{"compound": "amorphous Ta2O5 with 4.7 OH per nm²", "system": "surface O atom (bonded to 2 Ta; 1.9 Å below the adsorbate-free surface's top heavy atom) beside the adsorbed product of the step O-H* + O-Ta(NMe2)4* → (O)2Ta(NMe2)3* + HNMe2 (earlier: Ta(NMe2)5 binds at O-H and loses NMe2 as HNMe2), coverage 0.79 per nm²", "method": "r2SCAN+rVV10", "remark": "one small patch, and a learned potential made the glass; the surface is metastable, as it has a lower form; the product may have lower forms", "shortest bond length O-Ta [Å]": 1.93, "longest bond length O-Ta [Å]": 1.94}